Calculated properties

PBEsol ΔSCF on HSE06 geometries gives an Al atom (bonded to 1 H at 1.56 Å and 3 O at 1.72 to 1.83 Å; bonded to the added H; 0.5 Å into the amorphous SiO2 from the interface) at interstitial H (charge -1; 1.4 Å into the amorphous SiO2 from the interface) in a stack of amorphous SiO2 with an amorphous Al2O3 overlayer (remark: atoms' shifts narrowly missed their lab check; one small model of the interface; the frozen core made Al's shifts 12% off in test molecules) a final-state (screening) part of the Al 2p shift (relative to the same atom without the defect) of -0.11 eV.
PBEsol ΔSCF on HSE06 geometries predicts that an Al atom (bonded to 4 O at 1.76 to 1.95 Å and 1 Zr at 3.20 Å; 1.8 Å from the defect's centre; 1.0 Å into the amorphous Al2O3 from the interface) at an O vacancy (charge +1; spin moment 1 μB; 0.5 Å into the amorphous Al2O3 from the interface) in a stack of amorphous Al2O3 with an amorphous ZrO2 overlayer (remark: atoms' shifts narrowly missed their lab check; one small model of the interface; includes a move of the unpaired electrons, which photoemission may not show; the frozen core made Al's shifts 12% off in test molecules) has a final-state (screening) part of the Al 2p shift (relative to the same atom without the defect) of -0.53 eV.